Crystal, Symmetry, Functional, E_f [eV atom⁻¹]
Gd2Mn2Cl, "P6_3/mmc, No. 194", r2SCAN+rVV10, -0.69
YbMgO2, "R-3m, No. 166", DFT-LDA, -3.03
Mn2CoSi, "Pnma, No. 62", r2SCAN+rVV10, -0.19
molybdenum(V) oxide, "C2/c, No. 15", HSE06 hybrid DFT, -1.87